Calculated properties

Calculations on Pb6S5 [C2/m] with r²SCAN+rVV10 yield a bulk modulus K of 48 GPa. With r²SCAN+rVV10, we obtain for Mg4Rh7Sb6 [Im-3m] a bulk modulus K of 135 GPa. With r²SCAN+D4, we obtain for LaSbSe4 [P2_1/m] a bulk modulus K of 60 GPa. Calculations on CdI4Pb [P2_1/c] with r²SCAN+rVV10 yield a bulk modulus K of 13 GPa.